DFT results

tetragonal HgCuAgGeTe4 (space group I-4, tetragonal), Ga_Hg, 1/5 substitution; vdW-DF2 (remark: doubtful); substitutional energy -0.66 eV
double perovskite YBa2SbO6 (space group Fm-3m, cubic), La_Y, 1/4 substitution; GAM (remark: doubtful: it includes the strain energy of another functional's geometry); substitutional energy 0.67 eV
tetragonal Zn3Zr2Sc (space group P4/mmm, tetragonal); r2SCAN+SOC; DOS near EF (about ±0.4 eV) 0.672 states/eV per atom
tetragonal HfCaLi2F8 (space group I-4, tetragonal), O_F (next to 1 Hf and 1 Li), 1/32 substitution; DFT-PBEsol; calculated widest DOS gap near the Fermi level EF 5.003 eV; calculated electronic gap between occupied and empty levels 0.994 eV
monoclinic ordered W0.8Mo0.2S1.2Te0.8 (space group Cm, monoclinic), free-standing 2D crystal, 2-layer; r2SCAN+D3(BJ) (remark: doubtful); conduction band minimum below the vacuum level 3.50 eV
CuNb2C MAX phase(11-20) surface, d_slab = 6.2 Å; N12; DOS near EF (about ±0.2 eV) 0.774 states/eV per atom
monoclinic indium tantalate (space group C2/m, monoclinic); WC; calculated E_gap 3.45 eV
hexagonal Sn2Al3RuSc3 (space group P-62m, hexagonal), W_Sc, 1/9 substitution; rev-vdW-DF2; DOS near EF (about ±0.4 eV) 0.372 states/eV per atom
tetragonal MoNb(100) surface (space group P4/nmm, tetragonal), d_slab = 4.5 Å; r2SCAN+SOC; DOS near EF (about ±0.2 eV) 1.055 states/eV per atom
hexagonal cadmium selenide, Bi_Cd, 1/18 substitution; DFT-HSE06; calculated widest DOS gap near the Fermi level EF 1.567 eV; calculated electronic gap between occupied and empty levels 0.000 eV; vs measured: undoped CdSe (P63mc): band gap = 1.7 eV (bulk)
orthorhombic GeS (space group Pnma), V substituting for Ge, 1 in 16; DFT-HSE06; calculated electronic gap between occupied and empty levels 1.701 eV; net μ_spin per cell 3 Bohr magnetons; largest single-site spin moment (m_max) 2.517 Bohr magnetons
ZrV6MnFe (space group Cm); DFT (LDA); calculated E_gap 0.00 eV